DFT results

* SnGe2O6 (Ibam): r²SCAN enthalpy of formation -1.6 eV per atom
* Sc2AsSe (I41/amd): r²SCAN enthalpy of formation -1.8 eV per atom